orthorhombic Sc2GaN3 [Imm2] / HSE / lattice parameter b: 10.11 angstrom / density: 4.157 g/cm^3 / nearest-neighbor distance averaged over all atoms: 2.017 angstrom / Sc–neighbour distance averaged over the 4 closest atoms: 2.094 angstrom
monoclinic Rh2YLaGe4 [C2/m], Si incorporated on the Ge sublattice (Si_Ge) (site 2 of 3), 1/16 substitution / r²SCAN / lattice parameter b: 8.902 angstrom / c: 4.359 angstrom / avg. dopant–NN distance (3 neighbors): 2.481 angstrom / relative change in mean atomic volume: -0.388 %